- hydroxylated wurtzite ZnO(0001), with 5.6 bridging OH per nm², surface Zn atom (bonded to 3 O, and to O of the adsorbate; 1.3 Å below the adsorbate-free surface's top heavy atom) beside the adsorbed product of the step O-ZnEt* + OH → O-Zn(OH)* + Et (earlier: ZnEt2 binds at O-H and loses Et as C2H6), coverage 0.92 per nm²: r2SCAN ΔSCF on r2SCAN+rVV10 geometries (remark: its lab check passed, but had no case like this; the slab has an unscreened polarization field; the slab's own field lowers the top's lines by roughly 0.2 eV against the substrate's; the product may have lower forms) ΔEB(Zn 2p3/2) relative to the substrate line 0.38 eV, Zn 2p3/2 XPS shift due to initial-state effects, measured from the substrate's own peak 0.23 eV